{"compound": "uncoated NiAl(110) substrate", "system": "ordered monolayer of the amine C12H27N (R-NH2 → RNH2*, R = dodecyl)", "method": "BEEF-vdW on rev-vdW-DF2 geometries", "remark": "this kind of calculation missed its lab check", "packing density with the lowest energy per molecule (out of 3.46 and 4.33) [molecules/nm²]": 4.33}
{"compound": "uncoated RuAl(110) substrate", "system": "ordered monolayer of the phosphonic acid C6H6F9O3P (R-PO(OH)2 → RPO3H* + ½ H2, R = 1H,1H,2H,2H-perfluorohexyl)", "method": "r²SCAN+rVV10 on rev-vdW-DF2 geometries", "remark": "this kind of calculation missed its lab check; r2SCAN+rVV10's magnetism here may be an artefact", "packing density with the lowest energy per molecule (out of 2.28, 2.66 and 3.19) [molecules/nm²]": 2.28}